Compound & Space group & Method & Enthalpy of formation [eV/atom] \\
\hline
CClF3 & Cmc21 & HSE06+D3 & -1.6 \\